monoclinic HfO2 (P21/c), Al on Hf's site next to F on O's site, charge 0, on the O site with 3 Hf at 2.04 to 2.14 Å, atom: Hf with 6 O at 2.03 to 2.22 Å and 1 F at 2.16 Å, 2.2 Å from the defect by r2SCAN meta-GGA => ground-state Bader charge of Hf 2.66 e, defect-induced change in the Bader charge on hafnium 0.01 e